DFT results

CrSi2-type HfSn₂ by r²SCAN+rVV10 => shear modulus 66 GPa, Young's modulus 163 GPa
Sn₅SbTe₄ (space group No. 139) by r2SCAN meta-GGA => shear modulus 24 GPa, Young's modulus 62 GPa
Pd₂B (space group No. 58) by GGA-PBEsol => shear modulus 51 GPa, Young's modulus 141 GPa
Ta₃Ru₄Cu (space group No. 229) by r2SCAN meta-GGA => shear modulus 114 GPa, Young's modulus 299 GPa